Formula	Space group	Method	Remark	Average Te-site bond length (6 nearest neighbors) [Å]
Al6TeO12	R-3	DFT-PBEsol	doubtful	1.920